Calculated properties

- bare Pd(111), surface Pd atom (bonded to 9 Pd, and to C of the adsorbate; 0.1 Å above the adsorbate-free surface's top heavy atom; one of 5 alike) beside reacted W(CO)6 (split into C5O5W (on Pd) and CO (on Pd)), coverage 0.95 per nm²: RPBE ΔSCF on r²SCAN+rVV10 geometries (remark: its lab check passed, but had no case like this; other products may be lower) binding energy of the Pd 3d5/2 photoemission line (zero at the Fermi level, calibrated using one measured line) 335.46 eV, Pd 3d5/2 core-level shift with respect to the substrate line 0.37 eV